Ca3PbTe4 in Pm-3m was studied in PW91 (remark: doubtful: it includes the strain energy of another functional's geometry), where its energy of mixing from CaTe and PbTe in the Fm-3m structure equals 12.10 meV/atom.

Within PW91, PbCaTe2 in No. 123 (remark: doubtful: it includes the strain energy of another functional's geometry) is found to have an energy of mixing from CaTe and PbTe in the Fm-3m structure of 11.85 meV/atom.